r2SCAN+rVV10 predicts that C14H10Br2HgN4S2 (C2/c) has a number of 5d electrons per mercury atom in filled states of 10, a band center ε_5d − E_VBM of occupied Hg states of -5.57 eV, a number of 2p electrons per carbon atom in filled states of 2.7, a band center ε_2p − E_VBM of occupied C states of -5.26 eV, a number of 2p electrons per nitrogen atom in filled states of 3.5 and a band center ε_2p − E_VBM of occupied N states of -4.32 eV.
r2SCAN+rVV10 predicts that Y8GaGe3Se4 (R-3m) has a number of 4s electrons per germanium atom in filled states of 1.4, a barycentre of the filled part of the Ge 4s band referenced to the Fermi energy of -7.96 eV, a number of 4p electrons per germanium atom in filled states of 3.2, a barycentre of the filled part of the Ge 4p band referenced to the Fermi energy of -1.51 eV, a number of 4p electrons per selenium atom in filled states of 4.6 and a barycentre of the filled part of the Se 4p band referenced to the Fermi energy of -4.18 eV.
r²SCAN gives Sc₄GeS₃ (I4/mmm) a number of 3p electrons per sulfur atom in filled states of 4.8 and a barycentre of the filled part of the S 3p band referenced to the Fermi energy of -5.35 eV.
r²SCAN predicts that Ti₆InBi (Amm2) has a number of 6s electrons per bismuth atom in filled states of 1.6, a barycentre of the filled part of the Bi 6s band referenced to the Fermi energy of -12.16 eV, a number of 6p electrons per bismuth atom in filled states of 3.8 and a barycentre of the filled part of the Bi 6p band referenced to the Fermi energy of -3.93 eV.
r²SCAN gives Sc₃Te₂ (Pnma) a number of 3d electrons per scandium atom in filled states of 2.1, a barycentre of the filled part of the Sc 3d band referenced to the Fermi energy of -1.75 eV, a number of 5s electrons per tellurium atom in filled states of 1.7, a barycentre of the filled part of the Te 5s band referenced to the Fermi energy of -12.75 eV, a number of 5p electrons per tellurium atom in filled states of 4.5 and a barycentre of the filled part of the Te 5p band referenced to the Fermi energy of -4.49 eV.
r²SCAN gives Ba2Zn7In (P-4m2) a number of 5p electrons per indium atom in filled states of 3.3 and a barycentre of the filled part of the In 5p band referenced to the Fermi energy of -2.28 eV.
r2SCAN+rVV10 predicts that Cs₄UNp₃Se₈ (R-3m) has a number of 5f electrons per neptunium atom in filled states of 4.2, a barycentre of the filled part of the Np 5f band referenced to the Fermi energy of -1.24 eV, a number of 4p electrons per selenium atom in filled states of 4.7 and a barycentre of the filled part of the Se 4p band referenced to the Fermi energy of -3.42 eV.
r²SCAN predicts that EuHgPb (P6₃mc) has a number of 5d electrons per europium atom in filled states of 1.7, a barycentre of the filled part of the Eu 5d band referenced to the Fermi energy of -3.20 eV, a number of 4f electrons per europium atom in filled states of 6.9, a barycentre of the filled part of the Eu 4f band referenced to the Fermi energy of -0.51 eV, a number of 5d electrons per mercury atom in filled states of 9.9 and a barycentre of the filled part of the Hg 5d band referenced to the Fermi energy of -7.93 eV.
r²SCAN gives Pd₈SbSe₂ (C2/m) a number of 4d electrons per palladium atom in filled states of 9.3, a barycentre of the filled part of the Pd 4d band referenced to the Fermi energy of -2.82 eV, a number of 5s electrons per antimony atom in filled states of 1.6, a barycentre of the filled part of the Sb 5s band referenced to the Fermi energy of -10.28 eV, a number of 5p electrons per antimony atom in filled states of 3.0 and a barycentre of the filled part of the Sb 5p band referenced to the Fermi energy of -5.02 eV.
r²SCAN gives Fe₂PdPt₄Cu (P4mm) a number of 3d electrons per copper atom in filled states of 9.7 and a barycentre of the filled part of the Cu 3d band referenced to the Fermi energy of -2.39 eV.
r²SCAN predicts that Hf₂TiO₆ (P4₂/mnm) has a number of 5d electrons per hafnium atom in filled states of 1.6, a band center ε_5d − E_VBM of occupied Hf states of -3.53 eV, a number of 3d electrons per titanium atom in filled states of 1.9, a band center ε_3d − E_VBM of occupied Ti states of -3.49 eV, a number of 2p electrons per oxygen atom in filled states of 4.9 and a band center ε_2p − E_VBM of occupied O states of -2.53 eV.
r²SCAN predicts that MnCu₆Ga₂ (C2/m) has a number of 3d electrons per manganese atom in filled states of 5.6, a barycentre of the filled part of the Mn 3d band referenced to the Fermi energy of -3.29 eV, a number of 3d electrons per copper atom in filled states of 9.7, a barycentre of the filled part of the Cu 3d band referenced to the Fermi energy of -3.38 eV, a number of 4s electrons per gallium atom in filled states of 1.3 and a barycentre of the filled part of the Ga 4s band referenced to the Fermi energy of -6.93 eV.
r²SCAN gives Sc2Pd9Bi (P4/mmm) a number of 3d electrons per scandium atom in filled states of 1.7, a barycentre of the filled part of the Sc 3d band referenced to the Fermi energy of -2.68 eV, a number of 4d electrons per palladium atom in filled states of 9.3, a barycentre of the filled part of the Pd 4d band referenced to the Fermi energy of -2.80 eV, a number of 6s electrons per bismuth atom in filled states of 1.7 and a barycentre of the filled part of the Bi 6s band referenced to the Fermi energy of -11.34 eV.
r²SCAN predicts that B2 CuZn has a number of 3d electrons per copper atom in filled states of 9.8, a barycentre of the filled part of the Cu 3d band referenced to the Fermi energy of -3.42 eV, a number of 3d electrons per zinc atom in filled states of 10 and a barycentre of the filled part of the Zn 3d band referenced to the Fermi energy of -7.74 eV.
r2SCAN+rVV10 predicts that C4H2N3O4Rb (P21/c) has a number of 4p electrons per rubidium atom in filled states of 6.0, a band center ε_4p − E_VBM of occupied Rb states of -8.03 eV, a number of 2p electrons per carbon atom in filled states of 2.3, a band center ε_2p − E_VBM of occupied C states of -5.62 eV, a number of 2p electrons per oxygen atom in filled states of 4.7 and a band center ε_2p − E_VBM of occupied O states of -2.81 eV.
r²SCAN predicts that V2WRh9 (R-3m) has a number of 3d electrons per vanadium atom in filled states of 3.8, a barycentre of the filled part of the V 3d band referenced to the Fermi energy of -2.39 eV, a number of 5d electrons per tungsten atom in filled states of 4.7, a barycentre of the filled part of the W 5d band referenced to the Fermi energy of -3.61 eV, a number of 4d electrons per rhodium atom in filled states of 8.2 and a barycentre of the filled part of the Rh 4d band referenced to the Fermi energy of -3.33 eV.
r²SCAN gives UNTe (P4/nmm) a number of 5s electrons per tellurium atom in filled states of 1.7, a barycentre of the filled part of the Te 5s band referenced to the Fermi energy of -10.61 eV, a number of 5p electrons per tellurium atom in filled states of 4.1 and a barycentre of the filled part of the Te 5p band referenced to the Fermi energy of -2.05 eV.
r²SCAN predicts that Ta6Mo5Sb (Immm) has a number of 5p electrons per antimony atom in filled states of 3.4 and a barycentre of the filled part of the Sb 5p band referenced to the Fermi energy of -4.85 eV.
r²SCAN gives Mg₄InGa₅ (P4/mmm) a number of 4p electrons per gallium atom in filled states of 2.6 and a barycentre of the filled part of the Ga 4p band referenced to the Fermi energy of -3.17 eV.
r²SCAN predicts that BaCu₂Ga₃ (P6/mmm) has a number of 4p electrons per gallium atom in filled states of 2.5 and a barycentre of the filled part of the Ga 4p band referenced to the Fermi energy of -3.01 eV.
r2SCAN+rVV10 gives Ag₃NbTe₄ (P-43m) a number of 5p electrons per tellurium atom in filled states of 4.4 and a band center ε_5p − E_VBM of occupied Te states of -2.58 eV.
r2SCAN+rVV10 gives C₁₆H₁₀CrO₆S (P2₁/m) a number of 3d electrons per chromium atom in filled states of 5.4, a band center ε_3d − E_VBM of occupied Cr states of -1.75 eV, a number of 1s electrons per hydrogen atom in filled states of 0.7, a band center ε_1s − E_VBM of occupied H states of -5.64 eV, a number of 2p electrons per carbon atom in filled states of 2.6 and a band center ε_2p − E_VBM of occupied C states of -5.13 eV.
r²SCAN gives SrPd₂GaAl (P4/nmm) a number of 4d electrons per palladium atom in filled states of 9.4, a barycentre of the filled part of the Pd 4d band referenced to the Fermi energy of -3.52 eV, a number of 4s electrons per gallium atom in filled states of 1.4, a barycentre of the filled part of the Ga 4s band referenced to the Fermi energy of -6.56 eV, a number of 4p electrons per gallium atom in filled states of 2.3 and a barycentre of the filled part of the Ga 4p band referenced to the Fermi energy of -2.68 eV.
r²SCAN predicts that SrAu2Ga2 (P4/nmm) has a number of 5d electrons per gold atom in filled states of 9.6, a barycentre of the filled part of the Au 5d band referenced to the Fermi energy of -5.07 eV, a number of 4s electrons per gallium atom in filled states of 1.4, a barycentre of the filled part of the Ga 4s band referenced to the Fermi energy of -6.31 eV, a number of 4p electrons per gallium atom in filled states of 2.5 and a barycentre of the filled part of the Ga 4p band referenced to the Fermi energy of -3.00 eV.